Simulation summary

BaAu₂GeSe₄ [I222] by r²SCAN+rVV10 → mean atomic volume 27.5 A^3/atom
wittichenite-type Cu₃SbS₃, negative charge carriers (e⁻) by r²SCAN + SOC (remark: The undoped crystal's own electrons and holes change the coefficient by 10 μV/K or more up to 10¹⁸ per cm³ at 900 K, and the second set's often at heavier doping and lower temperature too. Those values hang on the gap, and on giving electrons and holes the same relaxation time. r2SCAN usually makes a gap too narrow. HSE06 gives these bands a gap of 1.93 eV) → maximum PF/τ at 300 K 13 ×10¹⁰ W/(m K² s), maximum PF/τ at 600 K 28 ×10¹⁰ W/(m K² s), maximum PF/τ at 900 K 36 ×10¹⁰ W/(m K² s)
BaB₂S₄ [Cc], for T = 600 K by r2SCAN meta-GGA → frequency below which phonons contribute 50% of κL 42 1/cm, frequency below which phonons contribute 90% of κL 348 1/cm
La₂O(CN₂)₂ [C2/c], p-type conduction by HSE06 + SOC → thermopower at 300 K for a doping level of 1e+18 cm⁻³ 677 μV/K, thermopower at 300 K for a doping level of 1e+19 cm⁻³ 479 μV/K, thermopower at 300 K for a doping level of 1e+20 cm⁻³ 284 μV/K, thermopower at 300 K for a doping level of 1e+21 cm⁻³ 111 μV/K
spinel MnO₂, for T = 600 K by r²SCAN+U → phonon thermal conductivity (κph) 20 W/m-K, isotopically pure lattice thermal conductivity 20 W/m-K, lattice contribution to the thermal conductivity with 100 nm grains 13 W/m-K, lattice thermal diffusivity 5.8 mm²/s, constant-volume heat capacity 3.41 MJ/(m³ K), heat-capacity-weighted anharmonic phonon linewidth as a percentage of frequency 0.90
MnInWO₆ [P4₂nm] by HSE06 hybrid DFT → optical permittivity ε_opt 5.27, index of refraction 2.30, optical anisotropy Δn 0.207, reflectivity below the band gap 0.155, αe 14.6 Å³ per formula unit
CaBiGaB₂O₇ [Cmm2] by r2SCAN meta-GGA → 11 component of the elastic stiffness tensor in Voigt notation 291 GPa, 12 component of the elastic stiffness tensor in Voigt notation 106 GPa, 13 component of the elastic stiffness tensor in Voigt notation 96.5 GPa, 22 component of the elastic stiffness tensor in Voigt notation 273 GPa, 23 component of the elastic stiffness tensor in Voigt notation 86.5 GPa, 33 component of the elastic stiffness tensor in Voigt notation 245 GPa
PbC₄NH₅S₂ [P1̄] by r²SCAN+rVV10 → Pb a-axis RMS displacement at 298 K 0.145 angstrom, root mean square displacement (RMSD) of Pb along the crystallographic b axis at 298 K 0.166 angstrom, Pb c-axis RMS displacement at 298 K 0.124 angstrom, C a-axis RMS displacement at 298 K 0.136 angstrom, root mean square displacement (RMSD) of C along the crystallographic b axis at 298 K 0.136 angstrom, C c-axis RMS displacement at 298 K 0.129 angstrom
Hf₂Nb₂Zn [I4/mmm] by PBEsol + SOC → highest phonon energy ħω_max 27 meV
LuBiO3 [R3c] by r2SCAN meta-GGA (remark: signs depend on the cell's orientation) → Pockels coefficient r33 -12.1 pm/V, Pockels coefficient r13 -11.9 pm/V, Pockels coefficient r51 -11.4 pm/V, Pockels coefficient r22 -6.54 pm/V
ordered Bi₂Te₂.₅S₀.₅ [Cm], p-type conduction by r²SCAN + SOC (remark: The undoped crystal's own electrons and holes change the coefficient by 10 μV/K or more up to 10¹⁹ per cm³ at 300 K, up to 10²⁰ at 600 K and up to 10²⁰ at 900 K, and the second set's often at heavier doping and lower temperature too. Those values, of which some even have their sign reversed, hang on the gap, and on giving electrons and holes the same relaxation time. r2SCAN usually makes a gap too narrow. HSE06 gives these bands a gap of 0.04 eV) → thermopower at 600 K for a doping level of 1e+18 cm⁻³ -1 μV/K, thermopower at 600 K for a doping level of 1e+19 cm⁻³ 43 μV/K, thermopower at 600 K for a doping level of 1e+20 cm⁻³ 171 μV/K, thermopower at 600 K for a doping level of 1e+21 cm⁻³ 62 μV/K
ScSnNbO₆ [P4₂nm] by r2SCAN meta-GGA → optical permittivity ε_opt 4.82, phonon contribution to the static permittivity 22.3, index of refraction 2.20, optical anisotropy Δn 0.129, reflectivity below the band gap 0.140, αe 14.4 Å³ per formula unit